First-principles data

Compound & Symmetry & Case & Functional & Remark & Result \\
\hline
Nb$_{5}$WC$_{3}$N$_{3}$ & P3m1 & B$_{N}$ (site 2 of 3), 1 in every 12 substituted & r²SCAN & - & ΔE$_{sub}$ 2.37 eV \\
Sb4Te3 & R-3m & Mn substituting for Sb (6-fold site), 1 in 28 & HSE06 & - & net magnetic moment of the simulation cell (spin only) 6 μB; maximum spin magnetic moment on a single atom 4.633 μB \\
MnAuSe$_{4}$ & P2/m & Cd$_{Mn}$, with 25% cadmium & HSEsol & - & net magnetic moment of the simulation cell (spin only) 10.87 μB; maximum spin magnetic moment on a single atom 3.821 μB \\
Mn$_{6}$FeCo & P4/mmm & Ni$_{Fe}$, 1 in every 4 substituted & PBEsol & doubtful & D(E) averaged from about 0.4 eV below to about 0.4 eV above E$_{F}$ 1.143 states/eV per atom; spin polarization around the Fermi energy 7.94 %; net magnetic moment of the simulation cell (spin only) 3.944 μB; maximum spin magnetic moment on a single atom 1.735 μB \\
Ni$_{7}$Ge & Fm$\bar{3}$m & - & SOGGA11 & - & D(E) averaged from about 0.4 eV below to about 0.4 eV above E$_{F}$ 1.492 states/eV per atom; spin polarization around the Fermi energy -38.70 %; maximum spin magnetic moment on a single atom 0.591 μB \\
Fe$_{3}$Pd$_{5}$(110) surface & P4/mmm & 7.6 Å thick film & PBEsol & - & surface energy 2.09 J/m² \\
Mo$_{3}$Ru & Pm$\bar{3}$n & - & r²SCAN & - & a-axis length 4.958 angstrom \\
ordered Hf$_{0.6}$Zr$_{0.2}$Ti$_{0.2}$Se$_{2}$ & - & S$_{Se}$ (site 2 of 10) in a sheet, 1 in every 20 substituted & vdW-DF-cx & doubtful: it includes the strain energy of another functional's geometry & ΔE$_{sub}$ -0.58 eV \\
Ta$_{3}$Pd$_{7}$Au$_{2}$ & I4/mmm & v$_{Ta}$[0] (next to 12 Pd), pure-element reservoirs, 24-atom supercell & r²SCAN & - & E$_{form}$ 3.19 eV \\
La$_{2}$Zn$_{4}$Ga$_{3}$Sn & C222 & Sr$_{La}$, 1 in every 6 substituted & PBEsol & - & ΔE$_{sub}$ 0.71 eV \\
InGa2Al5N8 & C222 & neutral H interstitial, 32-atom cell & PBEsol & - & power reflection coefficient at 589 nm 12.32 %; 589 nm refractive index 2.078; imaginary part of the refractive index at 589 nm 0.081; 193 nm refractive index 2.699; imaginary part of the refractive index at 193 nm 1.367 \\
HfRhAl(001) surface & Pnma & 11.2 Å thick film & PBEsol & - & E$_{vac}$ − E$_{F}$ 3.96 eV \\
CdBeHg$_{2}$Te$_{4}$ & I$\bar{4}$2m & - & r2SCAN+D4 & doubtful: it includes the strain energy of another functional's geometry & ΔH$_{f}$ -0.32 eV atom⁻¹ \\
TiHfCN & P4/mmm & neutral Ti vacancy, 32-atom cell, from the pure elements & r²SCAN & doubtful: the cell's symmetry or starting geometry may have kept it from a lower structure & E$_{form}$ 5.45 eV \\
MgTiF6 & Fm-3m & Zn substituting for Mg, 1 in 4 & r²SCAN & - & a-axis length 7.707 angstrom; average distance from the dopant site to its 6 nearest neighbors 1.993 angstrom; ΔV$_{atom}$/V$_{atom}$ 0.750 % \\
Sc$_{4}$AsS$_{3}$(100) surface & I4/mmm & 7.8 Å thick film & r²SCAN & doubtful & D(E) averaged from about 0.2 eV below to about 0.2 eV above E$_{F}$ 0.484 states/eV per atom \\